Computed values

NbVN (P4/nmm, no. 129) / BEEF-vdW / volume 11.8 Å³/atom
LiNbOsSn (F-43m, no. 216) / PET-OMAD-S (machine-learned potential) / volume 15.6 Å³/atom
AlB3NP3 (Pm, no. 6) / BEEF-vdW / volume 12.1 Å³/atom
MoWAl10 (P312, no. 149) / HSE06 / volume 15.2 Å³/atom